Calculated properties

Compound  Symmetry  Functional  Average volume per atom [Å3/atom]
TaTiBa2O6  P4/mmm, #123  PBEsol+U  13.2
Al2Ga3TlN6  P3m1, #156  r2SCAN meta-GGA  11.9